According to r2SCAN+rVV10, monoclinic SnCl4·8H2O in C2/c, monoclinic has an average Bader volume of Sn of 11.5 Å³, an average Bader volume of O of 17.7 Å³, an average Bader volume of H of 1.8 Å³ and an average Bader volume of Cl of 32.2 Å³. At the r2SCAN meta-GGA level, Ag4Al3 in C2/m shows an average Bader volume of Ag of 19.5 Å³ and an average Bader volume of Al of 12.3 Å³. At the r2SCAN meta-GGA level, orthorhombic BaSrIn2 in Pmm2, orthorhombic shows an average Bader volume of Ba of 30.3 Å³, an average Bader volume of Sr of 23.0 Å³ and an average Bader volume of In of 44.1 Å³. According to r2SCAN meta-GGA, trigonal La6CoSn2S14 in P3, trigonal has an average Bader volume of La of 20.8 Å³, an average Bader volume of Co of 11.7 Å³, an average Bader volume of Sn of 16.8 Å³ and an average Bader volume of S of 27.8 Å³. According to r2SCAN meta-GGA, tetragonal KBaAmO4 in I4mm, tetragonal has an average Bader volume of K of 19.6 Å³, an average Bader volume of Ba of 25.8 Å³, an average Bader volume of Am of 14.2 Å³ and an average Bader volume of O of 16.1 Å³. At the r2SCAN meta-GGA level, monoclinic Hf2V2O8(SO4) in Cc, monoclinic shows an average Bader volume of Hf of 10.2 Å³, an average Bader volume of V of 7.7 Å³, an average Bader volume of S of 3.5 Å³ and an average Bader volume of O of 17.5 Å³. According to r2SCAN meta-GGA, TaSbO4 in Pna21 has an average Bader volume of Ta of 9.1 Å³, an average Bader volume of Sb of 18.6 Å³ and an average Bader volume of O of 13.4 Å³. According to r2SCAN+rVV10, Na4LaNp3Se8 in R-3m has an average Bader volume of Na of 9.7 Å³, an average Bader volume of La of 21.7 Å³, an average Bader volume of Np of 22.2 Å³ and an average Bader volume of Se of 38.1 Å³. According to r2SCAN meta-GGA, orthorhombic La2Ge3 in Immm, orthorhombic has an average Bader volume of La of 23.6 Å³ and an average Bader volume of Ge of 26.2 Å³. According to r2SCAN meta-GGA, monoclinic YScPd2Bi2 in Pm, monoclinic has an average Bader volume of Y of 16.2 Å³, an average Bader volume of Sc of 12.6 Å³, an average Bader volume of Pd of 24.2 Å³ and an average Bader volume of Bi of 32.7 Å³. According to r2SCAN meta-GGA, monoclinic La3Mg7Sn4 in C2/m, monoclinic has an average Bader volume of La of 27.1 Å³, an average Bader volume of Mg of 12.4 Å³ and an average Bader volume of Sn of 49.9 Å³. According to r2SCAN meta-GGA, orthorhombic Fe3Pd3Pt2 in Pmmm, orthorhombic has an average Bader volume of Fe of 10.4 Å³, an average Bader volume of Pd of 15.3 Å³ and an average Bader volume of Pt of 18.1 Å³. At the r2SCAN meta-GGA level, monoclinic niobium dioxide in P2/c, monoclinic shows an average Bader volume of O of 12.3 Å³. According to r2SCAN meta-GGA, monoclinic HfZn11Al in C2/m, monoclinic has an average Bader volume of Hf of 16.9 Å³, an average Bader volume of Zn of 14.9 Å³ and an average Bader volume of Al of 9.7 Å³. According to r2SCAN meta-GGA, orthorhombic Sr3Zn2Si3 in Cmcm, orthorhombic has an average Bader volume of Sr of 20.4 Å³, an average Bader volume of Zn of 21.7 Å³ and an average Bader volume of Si of 31.5 Å³. At the r2SCAN+U level, MgNiNpO6 in C2/c shows an average Bader volume of Mg of 4.9 Å³, an average Bader volume of Ni of 7.6 Å³, an average Bader volume of Np of 13.0 Å³ and an average Bader volume of O of 12.8 Å³.